Calculated properties

monoclinic Li₂NiTiO₄ in P2/m, No. 10 / r2SCAN+U / formation energy of a surface O vacancy 5.09 eV
La3AlO6 in Cmc21 / r²SCAN / formation energy of a surface O vacancy 6.19 eV
orthorhombic Ba₂Sc₂O₅ in Ima2, No. 46, element: O / r²SCAN / formation energy of a surface O vacancy 4.77 eV
orthorhombic MgV₂O₅ in Cmcm, No. 63, element: O, u: V 3 / r2SCAN+U with 3 eV on V / formation energy of a surface O vacancy 2.43 eV
MgHfO3 in R-3, element: O / r²SCAN / formation energy of a surface O vacancy 6.57 eV
triclinic copper metavanadate in P1̄, No. 2 / r2SCAN+U / formation energy of a surface O vacancy 2.35 eV
MnV2O5 in Cmcm, element: O, face: (0 1 0) / r2SCAN+U / formation energy of a surface O vacancy 3.41 eV
monoclinic CaV₄O₈ in Cm, No. 8 / r2SCAN+U / formation energy of a surface O vacancy 3.80 eV
hashemite (barium chromate) / r²SCAN / formation energy of a surface O vacancy 3.49 eV
K2CdO2 in Pbcn / r²SCAN / formation energy of a surface O vacancy 3.20 eV
m-lithium manganese(III) oxide / r²SCAN / formation energy of a surface O vacancy 4.20 eV
monoclinic LuWO₄ in P2/c, No. 13 / r2SCAN+U / formation energy of a surface O vacancy 5.10 eV